{"formula": "CoSi2", "sg": "Fm-3m", "case": "F bound to the Si vacancy, F coordination: 1 Si + 2 Co", "xc": "RPBE on rescaled r2SCAN geometries", "remark": "not checked against measurements", "binding energy Eb between the vacancy and the F interstitial (zero-point vibrations omitted, positive if binding is favourable) [eV]": 1.11, "vacancy trap binding energy for the fluorine interstitial (attraction positive, r2SCAN ZPVE included) [eV]": 1.09}
{"formula": "ZrC", "sg": "Fm-3m", "case": "F bound to the Zr vacancy, F coordinated by 5 Zr and 2 C, host C displaced from the lattice sites", "xc": "RPBE on rescaled r2SCAN geometries", "remark": "not checked against measurements; the lone vacancy reconstructs, with host C displaced off the lattice sites", "binding energy Eb between the vacancy and the F interstitial (zero-point vibrations omitted, positive if binding is favourable) [eV]": 4.16, "vacancy trap binding energy for the fluorine interstitial (attraction positive, r2SCAN ZPVE included) [eV]": 4.16}